Simulation summary

Crystal & Symmetry & Case & Theory & Remark & Result \\
\hline
ordered Hf₀.₅Zr₀.₅O₂ & Pc, No. 7 & La_Hf–Y_Zr complex, an ordered alloy, in its lowest form at each charge & hybrid DFT (HSE06) & the pair may not be bound; not checked against measurements & V_rel (q = -2, EF = VBM) 21.9 Å^3; relaxation volume at charge -2, Fermi level at the bottom of the conduction band 18.4 Å^3; dΔE_f/dε for (001) in-plane biaxial strain (positive in tension), q = -2, εF = 0 at the VBM -378 meV/%; dE_f/dε (uniaxial stress ∥ [100], tensile ε > 0, q = -2, EF = E_VBM) -65 meV/% \\
periclase (MgO) & - & Li_Mg–Na_Mg complex, in its lowest form at each charge & DD-r2SCAN & not checked against measurements & V_rel (q = -1, EF = VBM) 6.2 Å^3; relaxation volume at charge -1, Fermi level at the bottom of the conduction band -4.2 Å^3 \\
A-La₂O₃ & - & Y_La–V_O complex, in its lowest form at each charge & DFT (r2SCAN) & not checked against measurements & V_rel (q = +1, EF = VBM) -2.1 Å^3; relaxation volume at charge +1, Fermi level at the bottom of the conduction band -1.8 Å^3 \\
Au & Fm-3m, No. 225 & N diffusing interstitially, at the highest saddle for diffusion in three dimensions, N next to 6 Au & DFT (r2SCAN) & rough, from a coarse k-mesh & relaxation volume ΔV_rel 12.2 Å^3 \\
4H-SiC & P6₃mc, No. 186 & S_C–V_C complex, in its lowest form at each charge & DD-r2SCAN & not checked against measurements & V_rel (q = +1, EF = VBM) 7.5 Å^3; relaxation volume at charge +1, Fermi level at the bottom of the conduction band 8.0 Å^3; dΔE_f/dε for (001) in-plane biaxial strain (positive in tension), q = +1, εF = 0 at the VBM -73 meV/%; minimum ∂E_form/∂ε over orientations, uniaxial tension along [100] with lateral relaxation, charge state +1, Fermi level at Ev -147 meV/%; upper limit over orientations of the formation energy vs. tensile strain slope, uniaxial stress along [100], charge +1, Fermi energy at the valence band edge 30 meV/% \\
sapphire (Al₂O₃) & - & Cl_O–V_Al complex, in its lowest form at each charge & DFT (r2SCAN) & not checked against measurements & V_rel (q = -1, EF = VBM) 9.1 Å^3; relaxation volume at charge -1, Fermi level at the bottom of the conduction band 1.1 Å^3 \\
monoclinic HfO₂ & P2₁/c, No. 14 & C_O–Sn_Hf complex, in its lowest form at each charge & DFT (r2SCAN) & not checked against measurements & V_rel (q = +4, EF = VBM) 12.0 Å^3; relaxation volume at charge +4, Fermi level at the bottom of the conduction band 15.4 Å^3; dΔE_f/dε for (001) in-plane biaxial strain (positive in tension), q = +4, εF = 0 at the VBM -108 meV/%; dE_f/dε (uniaxial stress ∥ [100], tensile ε > 0, q = +4, EF = E_VBM) 82 meV/% \\
alpha-quartz GeO2 & P3121 & interstitial Sn, in the lowest form on its migration path & DFT (PBEsol) & depends on the cell's size; a rival form or path lies close; not checked against measurements & V_rel (q = +4, EF = VBM) -17.9 Å^3; relaxation volume at charge +4, Fermi level at the bottom of the conduction band 2.1 Å^3 \\